Simulation summary

When orthorhombic NiO6PdPt2 (Cmmm) is calculated with r2SCAN+U shifted to the HSE06 gap, the calculated E_onset − Eg is 0.29 eV, the photon energy at which the direct absorption coefficient reaches 10 μm⁻¹ is 2.82 eV, the coefficient of direct absorption for 589 nm light is 0.00 per μm and the maximum theoretical PV efficiency for a 0.5-micrometer-thick absorber (direct absorption only) is 12.8 %. We ran r²SCAN on orthorhombic CaMg5 (Cmmm) and found that its volume per atom is 25.4 Å3/atom. When trigonal CF2HoTb (P3m1) is calculated with r²SCAN, the me* (DOS) is 1.4 m_0, the Nc at 300 K is 4e+19 cm⁻³, the energy separation to the next conduction band is 3.04 eV, the hole effective mass is 2.3 m_0, the mh* (DOS) is 8.2 m_0 and the NV (300 K) is 5.9e+20 cm⁻³. When hexagonal Al3Hf2Ti2 (P6/mmm) is calculated with r²SCAN, the calculated band-gap energy is 0.00 eV. When monoclinic NaO6Si2Y (C2/c) is calculated with HSE, the calculated direct gap Eg^dir is 6.75 eV and the calculated band gap including spin-orbit coupling is 6.75 eV. We ran r2SCAN+rVV10 shifted to the HSE06 gap on orthorhombic C12H20Si2 (C222_1) and found that its a-axis refractive index at 589 nm is 1.65, its index of refraction for b-polarized light (589 nm) is 1.85 and its nc(589 nm) is 1.64. When trigonal Co2F6Sr (P-31m) is calculated with r2SCAN+U, the B0 is 75 GPa. We ran r2SCAN+SOC on monoclinic H3O4P (P2_1/c) and found that its magnitude of the valence-band spin splitting is 0.00 meV, its valence-band spin-splitting strength αv is 0.00 eV Å, its conduction-electron spin splitting is 0.00 meV and its linear spin-splitting coefficient of the conduction band is 0.00 eV Å.